Calculated properties

Si(100)-(2×1), with one Cl on each dimer atom, C atom (in C2H5; bonded to 3 H and C) of reacted GaEt3 (split into C4H10ClGa (with Cl from the slab, with no bond to the surface) and C2H5 (on Si)), coverage 0.85 per nm² by r²SCAN ΔSCF on r²SCAN+rVV10 geometries (remark: not checked against measurements; other products may be lower) -> C 1s CLS (zero at C attached to 3 H and C in gas-phase Et3Ga) -0.70 eV, initial-state part of the C 1s shift (relative to C bonded to 3 H and C in gaseous GaEt3) 0.96 eV, final-state (screening) part of the C 1s shift (relative to C bonded to 3 H and C in gaseous GaEt3) -1.66 eV
OH-terminated m-HfO2(-111) (terminal OH: 2.3 nm⁻², bridging OH: 2.3 nm⁻²), C atom (bonded to 2 H, N and C; one of 4 alike) of intact adsorbed Hf(NEtMe)4, coverage 0.76 per nm² by PBEsol ΔSCF on r²SCAN+rVV10 geometries (remark: not checked against measurements) -> XPS chemical shift of C 1s vs. C bonded to 2 H, N and C in Hf(NEtMe)4(g) -0.58 eV
α-cristobalite SiO2(101) slab with single (Q3) silanols at a coverage of 4.9 nm⁻², C atom (in C3H7ClSi; bonded to 2 H and 2 C) of the adsorbed product of the step O-Si(nPr)Cl2* + H → O-Si(nPr)Cl* + HCl (earlier: Si(nPr)Cl3 binds at O-H and loses Cl as HCl), coverage 0.61 per nm² by PBEsol ΔSCF on r²SCAN+rVV10 geometries (remark: not checked against measurements; the product may have lower forms) -> core-level C 1s binding-energy shift (relative to C bonded to 2 H and 2 C in gaseous Si(nPr)Cl3) -0.68 eV
bare RuAl (110) substrate, C atom (in C8H10O2Ru; bonded to 3 H and C; one of 2 alike) of reacted tricarbonyl(2,3-dimethylbutadiene)ruthenium (split into C8H10O2Ru (on Al and Ru) and CO (on Ru)), coverage 1.00 per nm² by PBEsol ΔSCF on r²SCAN+rVV10 geometries (remark: not checked against measurements; other products may be lower; a charge-transfer final state, so the main line may lie higher) -> core-level C 1s binding-energy shift (relative to C bonded to 3 H and C in gaseous Ru(dmbd)(CO)3, after adding the adsorbate-free surface's work function) -1.46 eV
pristine molybdenum (110) substrate, C atom (in C8H10O2Ru; bonded to O and Ru, and to 3 Mo of the surface; one of 2 alike) of reacted tricarbonyl(2,3-dimethylbutadiene)ruthenium (split into C8H10O2Ru (on Mo) and CO (on Mo)), coverage 0.89 per nm² by RPBE ΔSCF on r²SCAN+rVV10 geometries (remark: not checked against measurements; other products may be lower) -> C 1s core-level shift (CLS), vacuum-referenced by adding the adsorbate-free surface's work function, from the C with bonded neighbors O and Ru in gaseous Ru(dmbd)(CO)3 -3.69 eV
O(2×2)/Ru(0001) surface with hcp-site O at 1/4 ML coverage, C atom (in C5CrO5; bonded to O and Cr; one of 3 alike) of reacted Cr(CO)6 (split into C5CrO5 (on Ru) and CO (on Ru)), coverage 0.99 per nm² by PBEsol ΔSCF on r²SCAN+rVV10 geometries (remark: not checked against measurements; other products may be lower) -> XPS chemical shift of C 1s vs. C bonded to O and Cr in the free Cr(CO)6 molecule, corrected by adding the adsorbate-free surface's work function -2.42 eV
β-Si3N4(0001) termination carrying 6.0 NH2 + 6.0 NH per nm², C atom (bonded to 3 H and C; one of 3 alike) of intact adsorbed AlEt3, coverage 0.67 per nm² by r²SCAN ΔSCF on r²SCAN+rVV10 geometries (remark: not checked against measurements) -> C 1s binding energy shift relative to C bonded to 3 H and C in gas-phase AlEt3 -2.07 eV, initial-state part of the C 1s shift (relative to C bonded to 3 H and C in gaseous AlEt3) -1.11 eV, final-state (screening) part of the C 1s shift (relative to C bonded to 3 H and C in gaseous AlEt3) -0.96 eV
SiO2/4H-SiC stack with (0001) and (000-1) interfaces, C atom (bonded to 1 H at 1.12 Å and 3 Si at 1.91 to 1.96 Å; bonded to the added H; 0.5 Å into the 4H-SiC from the interface at the C face (000-1) of 4H-SiC) at interstitial H (charge +1; at the interface at the C face (000-1) of 4H-SiC) in a stack by HSE06 ΔSCF (remark: atoms' shifts narrowly missed their lab check; one small model of the interface) -> C 1s chemical shift relative to the same atom in the absence of the defect 1.77 eV
bare Ta(110), C atom (in C2H5O; bonded to 3 H and C) of reacted EtOH (split into C2H5O (on Ta) and H (on Ta)), coverage 0.81 per nm² by r²SCAN ΔSCF on r²SCAN+rVV10 geometries (remark: not checked against measurements; other products may be lower) -> core-level C 1s binding-energy shift (relative to C bonded to 3 H and C in gaseous EtOH, after adding the adsorbate-free surface's work function) -0.90 eV, initial-state part of the C 1s shift (relative to C bonded to 3 H and C in gaseous EtOH, after adding the adsorbate-free surface's work function) 1.35 eV, final-state (screening) part of the C 1s shift (relative to C bonded to 3 H and C in gaseous EtOH, after adding the adsorbate-free surface's work function) -2.25 eV
4H-SiC (space group P63mc), Al on Si's site next to a vacancy of C, 4H polytype, charge +1, on the C site with 4 Si at 1.89 Å and the Si site with 4 C at 1.88 to 1.89 Å, atom: C with 3 Si at 1.84 to 1.88 Å and 1 Al at 1.93 Å, 1.9 Å from the defect by HSE06 ΔSCF on r²SCAN geometries (remark: such values missed their lab check) -> ΔEB(C 1s) relative to the same site in the perfect lattice -0.16 eV, C 1s core-level shift with respect to the site-averaged pristine bulk value -0.19 eV
(2×2)-O_fcc/Ir(111) at θ_O = 0.25, C atom (in CH3Cl2Si; bonded to 3 H and Si) of reacted SiMeCl3 (split into CH3Cl2Si (on Ir and O) and Cl (on Ir)), coverage 0.98 per nm² by r²SCAN ΔSCF on r²SCAN+rVV10 geometries (remark: not checked against measurements; other products may be lower) -> core-level C 1s binding-energy shift (relative to C bonded to 3 H and Si in gaseous SiMeCl3, after adding the adsorbate-free surface's work function) -1.46 eV, initial-state part of the C 1s shift (relative to C bonded to 3 H and Si in gaseous SiMeCl3, after adding the adsorbate-free surface's work function) 0.20 eV, final-state (screening) part of the C 1s shift (relative to C bonded to 3 H and Si in gaseous SiMeCl3, after adding the adsorbate-free surface's work function) -1.66 eV
clean monoclinic ZrO2(-111) slab, C atom (in C4F4; bonded to 2 C, and to Zr of the surface) of reacted hexafluorobutadiene (split into C4F4 (on O and Zr) and 2 × F (on Zr)), coverage 0.75 per nm² by r²SCAN ΔSCF on r²SCAN+rVV10 geometries (remark: not checked against measurements; other products may be lower; less sure, as electrons probably drifted into a level that the hole pulls down) -> core-level C 1s binding-energy shift (relative to C bonded to 2 C and F in gaseous C4F6) -4.98 eV, final-state (screening) part of the C 1s shift (relative to C bonded to 2 C and F in gaseous C4F6) -2.29 eV
clean Si-Co-Si trilayer-terminated CoSi2(111), C atom (bonded to 3 H and C; C-C 1.48 Å) of intact adsorbed acetylacetone (enol), coverage 0.91 per nm² by RPBE ΔSCF on r²SCAN+rVV10 geometries (remark: not checked against measurements) -> core-level C 1s binding-energy shift (relative to C bonded to 3 H and C in gaseous Hacac, 1.49 Å from its heavy neighbour, after adding the adsorbate-free surface's work function) -0.90 eV
TiN(111) with a mixed O/OH termination (O:OH = 2:1) filling all sites of the next N layer, C atom (bonded to H, O and C, and to Ti of the surface) of intact adsorbed benzaldehyde, coverage 1.08 per nm² by PBEsol ΔSCF on r²SCAN+rVV10 geometries (remark: not checked against measurements; an idealized termination; a bond of the surface opens) -> core-level C 1s binding-energy shift (relative to C bonded to H, O and C in gaseous benzaldehyde, after adding the adsorbate-free surface's work function) -4.49 eV
pristine tungsten (110) substrate, C atom (bonded to H and 2 C, and to W of the surface) of intact adsorbed acetylacetone (enol), coverage 0.88 per nm² by r²SCAN ΔSCF on r²SCAN+rVV10 geometries (remark: not checked against measurements) -> core-level C 1s binding-energy shift (relative to C bonded to H and 2 C in gaseous Hacac, after adding the adsorbate-free surface's work function) -1.14 eV, initial-state part of the C 1s shift (relative to C bonded to H and 2 C in gaseous Hacac, after adding the adsorbate-free surface's work function) 1.77 eV, final-state (screening) part of the C 1s shift (relative to C bonded to H and 2 C in gaseous Hacac, after adding the adsorbate-free surface's work function) -2.91 eV
bare GaN (10-10) substrate, C atom (in CH3O; bonded to 3 H and O) of reacted MeOH (split into CH3O (on Ga) and H (on N)), coverage 1.01 per nm² by HSE06 ΔSCF on r²SCAN+rVV10 geometries (remark: not checked against measurements; other products may be lower) -> C 1s XPS chemical shift from C bound to 3 H and one O in gaseous methanol -2.29 eV
clean (010)-oriented NiSi surface (Pnma convention, b shorter than a and c), C atom (bonded to H, 2 C and Co; one of 2 alike) of intact adsorbed CoCp(CO)2, coverage 0.89 per nm² by RPBE ΔSCF on r²SCAN+rVV10 geometries (remark: not checked against measurements; the thin slab distorts; the surface is metastable, as it has a lower form; partly dissociated, with a bond stretched by over 18%; a bond of the surface opens) -> core-level C 1s binding-energy shift (relative to C bonded to H, 2 C and Co in gaseous CoCp(CO)2, after adding the adsorbate-free surface's work function) -2.20 eV
hydroxylated bixbyite In2O3(111), with 3.4 bridging OH per nm², C atom (in C9H24HfN3; bonded to 2 H, N and C; one of 3 alike) of the adsorbed product of the step O-H* + Hf(NEtMe)4 → O-Hf(NEtMe)3* + HNEtMe, coverage 0.56 per nm² by r²SCAN ΔSCF on r²SCAN+rVV10 geometries (remark: not checked against measurements; the product may have lower forms) -> XPS chemical shift of C 1s vs. C bonded to 2 H, N and C in Hf(NEtMe)4(g) -1.45 eV, initial-state part of the C 1s shift (relative to C bonded to 2 H, N and C in gaseous Hf(NEtMe)4) -0.42 eV, final-state (screening) part of the C 1s shift (relative to C bonded to 2 H, N and C in gaseous Hf(NEtMe)4) -1.03 eV
TiSi2(001) (Strukturbericht C54, clean surface), C atom (in C8H21N2Si; bonded to 3 H and C; one of 6 alike) of reacted SiH2(NHtBu)2 (split into C8H21N2Si (on Si and Ti) and H (on Si)), coverage 0.64 per nm² by PBEsol ΔSCF on r²SCAN+rVV10 geometries (remark: not checked against measurements; the thin slab distorts; the surface is metastable, as it has a lower form; other products may be lower; the hole is probably overscreened in this small cell) -> core-level C 1s binding-energy shift (relative to C bonded to 3 H and C in gaseous SiH2(NHtBu)2, after adding the adsorbate-free surface's work function) -1.14 eV
bare amorphous InGaZnO4, C atom (in C2H5; bonded to 2 H and C, and to In of the surface) of reacted InEt3 (split into C4H10In (on O) and C2H5 (on In)), coverage 0.86 per nm² by PBEsol ΔSCF on r²SCAN+rVV10 geometries (remark: not checked against measurements; one small patch, and a learned potential made the glass; other products may be lower) -> core-level C 1s binding-energy shift (relative to C bonded to 2 H, C and In in gaseous InEt3) 0.52 eV